| formula | symmetry | system | theory | remark | result |
|---|---|---|---|---|---|
| covellite CuS | P63/mmc, no. 194 | r2SCAN-relaxed structure | LAK | - | resistivity–mean free path product for transport along a, constant-λ approximation 15.6 ×10⁻¹⁶ Ω m²; ρ₀λ product along c (constant mean free path approximation) 119 ×10⁻¹⁶ Ω m²; ρλ (constant λ, from direction-averaged σ) 22.0 ×10⁻¹⁶ Ω m² |
| Pt2Mo-type VNi2 | Immm | - | RPBE | not checked against measurements | resistivity–mean free path product for transport along a, constant-λ approximation 4.49 ×10⁻¹⁶ Ω m²; product of bulk resistivity and electron mean free path for current along b, with constant mean free path 6.60 ×10⁻¹⁶ Ω m²; ρ₀λ product along c (constant mean free path approximation) 18.7 ×10⁻¹⁶ Ω m²; product of bulk resistivity and electron mean free path, averaged over current directions, with constant mean free path 7.01 ×10⁻¹⁶ Ω m² |
| B2 AuZn | Pm-3m | - | hybrid DFT (HSE06) | not checked against measurements; the lattice has imaginary phonons at 295 K in one or more functionals | ρ₀λ product (constant mean free path approximation) 8.32 ×10⁻¹⁶ Ω m² |
| BaNb7O9 | P4/mmm, no. 123 | r2SCAN-relaxed structure | hybrid DFT (HSE06) | - | resistivity–mean free path product for transport along a, constant-λ approximation 24.2 ×10⁻¹⁶ Ω m²; ρ₀λ product along c (constant mean free path approximation) 159 ×10⁻¹⁶ Ω m²; ρλ (constant λ, from direction-averaged σ) 33.7 ×10⁻¹⁶ Ω m² |
| half-Heusler MgPtSb | F-43m | r2SCAN structure | LAK | - | ρ₀λ product (constant mean free path approximation) 11.5 ×10⁻¹⁶ Ω m² |
| SrHg2Sn2 | C2/m, no. 12 | structure optimized with r2SCAN, axes chosen so that a > c > b | LAK | - | ρλ (constant λ, from direction-averaged σ) 44.0 ×10⁻¹⁶ Ω m² |
| Au2Ga | Cmc21, no. 36 | r²SCAN geometry, a < c < b setting | DFT (r2SCAN) | - | resistivity–mean free path product for transport along a, constant-λ approximation 22.9 ×10⁻¹⁶ Ω m²; product of bulk resistivity and electron mean free path for current along b, with constant mean free path 24.8 ×10⁻¹⁶ Ω m²; ρ₀λ product along c (constant mean free path approximation) 27.1 ×10⁻¹⁶ Ω m²; ρλ (constant λ, from direction-averaged σ) 24.8 ×10⁻¹⁶ Ω m² |
| CuTe2 | Pa-3, no. 205 | r2SCAN-relaxed structure | r2SCAN+SOC | - | ρ₀λ product (constant mean free path approximation) 22.1 ×10⁻¹⁶ Ω m² |
| CaAg | Cmcm, no. 63 | r²SCAN geometry, a < c < b setting | r2SCAN+SOC | - | resistivity–mean free path product for transport along a, constant-λ approximation 17.8 ×10⁻¹⁶ Ω m²; product of bulk resistivity and electron mean free path for current along b, with constant mean free path 15.6 ×10⁻¹⁶ Ω m²; ρ₀λ product along c (constant mean free path approximation) 10.2 ×10⁻¹⁶ Ω m²; ρλ (constant λ, from direction-averaged σ) 13.7 ×10⁻¹⁶ Ω m² |
| anti-CdI2-type Ti2O | P-3m1 | r2SCAN structure | DFT (PBEsol) | - | resistivity–mean free path product for transport along a, constant-λ approximation 21.4 ×10⁻¹⁶ Ω m²; ρ₀λ product along c (constant mean free path approximation) 10.8 ×10⁻¹⁶ Ω m²; ρλ (constant λ, from direction-averaged σ) 16.1 ×10⁻¹⁶ Ω m² |
| Li4RhH5 | I4/mmm, no. 139 | r2SCAN-relaxed structure | hybrid DFT (HSE06) | - | resistivity–mean free path product for transport along a, constant-λ approximation 21.4 ×10⁻¹⁶ Ω m²; ρ₀λ product along c (constant mean free path approximation) 16.5 ×10⁻¹⁶ Ω m²; ρλ (constant λ, from direction-averaged σ) 19.5 ×10⁻¹⁶ Ω m² |
| MgAlSi | Pnma, no. 62 | r²SCAN meta-GGA geometry, axes labelled c, a, b from longest to shortest | hybrid DFT (HSE06) | - | resistivity–mean free path product for transport along a, constant-λ approximation 38.1 ×10⁻¹⁶ Ω m²; product of bulk resistivity and electron mean free path for current along b, with constant mean free path 10.2 ×10⁻¹⁶ Ω m²; ρ₀λ product along c (constant mean free path approximation) 12.9 ×10⁻¹⁶ Ω m²; ρλ (constant λ, from direction-averaged σ) 14.8 ×10⁻¹⁶ Ω m² |
| NbO | Pm-3m, no. 221 | r2SCAN-relaxed structure | DFT (r2SCAN) | - | ρ₀λ product (constant mean free path approximation) 11.2 ×10⁻¹⁶ Ω m² |
| IrGe | Pnma, no. 62 | r²SCAN meta-GGA geometry, axes labelled c, a, b from longest to shortest | r2SCAN+SOC | - | resistivity–mean free path product for transport along a, constant-λ approximation 18.6 ×10⁻¹⁶ Ω m²; product of bulk resistivity and electron mean free path for current along b, with constant mean free path 8.17 ×10⁻¹⁶ Ω m²; ρ₀λ product along c (constant mean free path approximation) 13.1 ×10⁻¹⁶ Ω m²; ρλ (constant λ, from direction-averaged σ) 11.9 ×10⁻¹⁶ Ω m² |
| CaAl2Ge2 | P-3m1, no. 164 | r2SCAN-relaxed structure | hybrid DFT (HSE06) | its Fermi surface is small, so slight doping could change this greatly | resistivity–mean free path product for transport along a, constant-λ approximation 384 ×10⁻¹⁶ Ω m²; ρ₀λ product along c (constant mean free path approximation) 1040 ×10⁻¹⁶ Ω m²; ρλ (constant λ, from direction-averaged σ) 486 ×10⁻¹⁶ Ω m² |
| TiSnSb | Fddd, no. 70 | r2SCAN-relaxed structure, a < b < c | DFT (r2SCAN) | - | resistivity–mean free path product for transport along a, constant-λ approximation 20.0 ×10⁻¹⁶ Ω m²; product of bulk resistivity and electron mean free path for current along b, with constant mean free path 18.3 ×10⁻¹⁶ Ω m²; ρ₀λ product along c (constant mean free path approximation) 27.0 ×10⁻¹⁶ Ω m²; ρλ (constant λ, from direction-averaged σ) 21.2 ×10⁻¹⁶ Ω m² |
| La10Si8O3 | P6/mmm, no. 191 | r2SCAN-relaxed structure | DFT (r2SCAN) | - | resistivity–mean free path product for transport along a, constant-λ approximation 39.1 ×10⁻¹⁶ Ω m²; ρ₀λ product along c (constant mean free path approximation) 32.2 ×10⁻¹⁶ Ω m²; ρλ (constant λ, from direction-averaged σ) 36.5 ×10⁻¹⁶ Ω m² |
| NbNiAs | Pnma, no. 62 | r²SCAN meta-GGA geometry, axes labelled c, a, b from longest to shortest | r2SCAN+SOC | - | resistivity–mean free path product for transport along a, constant-λ approximation 48.9 ×10⁻¹⁶ Ω m²; product of bulk resistivity and electron mean free path for current along b, with constant mean free path 53.2 ×10⁻¹⁶ Ω m²; ρ₀λ product along c (constant mean free path approximation) 47.4 ×10⁻¹⁶ Ω m²; ρλ (constant λ, from direction-averaged σ) 49.7 ×10⁻¹⁶ Ω m² |
| pyrite-type PtBi2 | Pa-3, no. 205 | r2SCAN-relaxed structure | LAK | without dispersion, so weakly bound layers or chains may lie too far apart | ρ₀λ product (constant mean free path approximation) 31.4 ×10⁻¹⁶ Ω m² |
| YPdSi | Pmmn, no. 59 | r²SCAN geometry, a < c < b setting | hybrid DFT (HSE06) | - | resistivity–mean free path product for transport along a, constant-λ approximation 17.4 ×10⁻¹⁶ Ω m²; product of bulk resistivity and electron mean free path for current along b, with constant mean free path 27.7 ×10⁻¹⁶ Ω m²; ρ₀λ product along c (constant mean free path approximation) 43.8 ×10⁻¹⁶ Ω m²; ρλ (constant λ, from direction-averaged σ) 25.8 ×10⁻¹⁶ Ω m² |
| α-BaAl2Ge2 | - | r²SCAN meta-GGA geometry, axes labelled c, a, b from longest to shortest | DFT (PBEsol) | - | resistivity–mean free path product for transport along a, constant-λ approximation 141 ×10⁻¹⁶ Ω m²; product of bulk resistivity and electron mean free path for current along b, with constant mean free path 75.7 ×10⁻¹⁶ Ω m²; ρ₀λ product along c (constant mean free path approximation) 247 ×10⁻¹⁶ Ω m²; ρλ (constant λ, from direction-averaged σ) 123 ×10⁻¹⁶ Ω m² |
| LaCoSi3 | I4mm, no. 107 | r2SCAN-relaxed structure | LAK | - | resistivity–mean free path product for transport along a, constant-λ approximation 17.5 ×10⁻¹⁶ Ω m²; ρ₀λ product along c (constant mean free path approximation) 18.9 ×10⁻¹⁶ Ω m²; ρλ (constant λ, from direction-averaged σ) 18.0 ×10⁻¹⁶ Ω m² |
| PdIn | Pm-3m | r2SCAN structure | hybrid DFT (HSE06) | - | ρ₀λ product (constant mean free path approximation) 9.10 ×10⁻¹⁶ Ω m² |
| Ru2P | Pnma, no. 62 | r²SCAN meta-GGA geometry, axes labelled c, a, b from longest to shortest | LAK | - | resistivity–mean free path product for transport along a, constant-λ approximation 18.6 ×10⁻¹⁶ Ω m²; product of bulk resistivity and electron mean free path for current along b, with constant mean free path 27.5 ×10⁻¹⁶ Ω m²; ρ₀λ product along c (constant mean free path approximation) 23.0 ×10⁻¹⁶ Ω m²; ρλ (constant λ, from direction-averaged σ) 22.5 ×10⁻¹⁶ Ω m² |